According to optB88-vdW, Sn₂Ru₂LaY [#99] (remark: doubtful: it includes the strain energy of another functional's geometry) has an E_f of -0.51 eV atom⁻¹.
According to r2SCAN, Cu₃TaTi₄ [#123] has an E_f of -0.02 eV atom⁻¹.